Simulation summary

SevenNet-l3i5 (machine-learned potential) predicts that Ni_Cu in stannite-type Cu2HgSiTe4 (1 of 10 replaced) has a ΔE_sub of 0.32 eV. HSE06 gives In substituting for Hf (4-fold site) in Hf3Ge2 (P4/mbm) (1 in 18) a ΔE_sub of 1.54 eV. optB88-vdW predicts that Sn_Nb in A15 Nb3Ge (1 of 24 replaced) (remark: doubtful: it includes the strain energy of another functional's geometry) has a ΔE_sub of 0.71 eV. r2SCAN gives Pd substituting for Ag in Au5Ag (Cmmm) (1 in 6) a ΔE_sub of -0.19 eV.